First-principles data

Crystal, Space group, Case, Functional, Remark, Result, measured
B2 WMo (110), -, 17.8 Å thick, r2SCAN meta-GGA, -, DOS within ~0.2 eV of E_F 0.582 states/eV per atom, -
aluminum indium gallium selenide (AlInGa4Se6), -, 2D form, PET-OMat-S+D3(BJ) (machine-learned potential), doubtful: the cell and its end members may not have kept one structure, mixing energy relative to isostructural AlGa5Se6 and AlIn5Se6 sheets 3.762 meV per atom, -
tungsten germanide (WGe2), I4/mmm, "(001) facet, 16.4 Å thick", WC, -, work function 4.55 eV, -
LiCrPBr (11-20), P3m1, 5.3 Å thick, DFT (PBE), doubtful: it includes the strain energy of another functional's geometry, surface formation energy 0.59 J/m², -
RuFe2Ni intermetallic, P4/mmm, -, SevenNet-0 (machine-learned potential), -, formation energy per atom 0.04 eV per atom, -
tantalum niobium carbide (TaNbC), P3m1, -, DFT (PBE), -, elastic stiffness constant C13 130.2 GPa; elastic stiffness constant C33 459.5 GPa; elastic stiffness constant C44 105.6 GPa, -
δ-GaSe, -, "2D form, 2 ML", PBE+D3(BJ), -, energy of cleavage 0.30 J/m², -
zinc-blende GaAs (110), F-43m, 12.2 Å thick, PBEsol+D3(BJ)+SOC, -, electron affinity (EA) 4.08 eV, "electron affinity 4.05 eV (single crystal, (110) face, cleaved surface)"